{"compound": "trigonal ordered TaW0.5Mo0.5C2", "space_group": "P3m1", "method": "MACE-MPA-0 (machine-learned potential)", "ΔHf [eV/atom]": -0.17}
{"compound": "orthorhombic Ag2SiSeTe2", "space_group": "Cmc21", "method": "r²SCAN", "ΔHf [eV/atom]": -0.15}
{"compound": "monoclinic Ta3NbC", "space_group": "C2/m", "method": "GGA-PBEsol", "ΔHf [eV/atom]": -0.32}
{"compound": "cubic Ta3TiRu4", "space_group": "Im-3m", "method": "RPA@r²SCAN", "ΔHf [eV/atom]": -0.42}